Simulation summary

the electron-attachment-induced cleavage of vapor-phase AsHCl2 into neutral AsCl2 and the atomic hydrogen anion was studied in ωB97M-V//ωB97X-D3(BJ) (remark: not checked against measurements), where its 0 K thermochemical limit for the reaction equals 1.97 eV.
Within ωB97X-D3(BJ), gaseous ZnHEt (name: ethylhydridozinc) is found to have a central atom–ligand distance d(Zn–H) of 1.544 angstrom, a central atom–ligand distance d(Zn–C) of 1.952 angstrom and a C–Zn–H interatomic angle of 180 deg.